Computed values

Formula, Space group, System, Functional, Remark, Result, experiment
BaCaSi4, P-3m1, -, r²SCAN, -, density 3.435 g/cm³; mean distance to the nearest neighbour 2.667 Å; lattice constant a 3.975 Å; lattice constant c 10.24 Å; mean distance from the Ba site to its 6 nearest neighbours 3.284 Å, -
Rb3Tl2InO6, C2/m, -, HSE, -, computed band gap 2.4 eV, -
BaCu2P2, I4/mmm, -, r²SCAN, -, lowest optical phonon at the zone centre (negative if imaginary) 78.25 cm⁻¹, -
triclinic CdSc2SeTe3, P1, -, vdW-DF2, -, hole mass (harmonic mean over directions) 2.053 m_e; shear modulus (Hill average) 7.97 GPa; Young's modulus (Hill average) 21.02 GPa; Poisson's ratio (Hill average) 0.319; longitudinal speed of sound in a polycrystal 2.703 km/s, -
trigonal In4AsSb3, P3m1, -, HSE, -, density of states within about 0.2 eV of the Fermi level 0.020 states/eV per atom, -
monoclinic CaV2O6, C2/m, -, HSE, -, computed band gap 4.4 eV, -
orthorhombic Y2Si3, Imm2, -, HSE, without LO-TO splitting, highest zone-center phonon frequency 461 cm-1, -
wurtzite SiC, -, -4.5% axial strain along [0001] at fixed cross-section, AM05, -, computed smallest direct gap 3.602 eV, "unstrained SiC (3C, F-43m): smallest direct gap = 5.8 eV (X5v-X1c critical point transition, assigned with band calculation, reflectivity)"